{"compound": "Be2CdHgS4", "space_group": "P3m1", "method": "MACE-MPA-0 (machine-learned potential)", "B0 [GPa]": 62}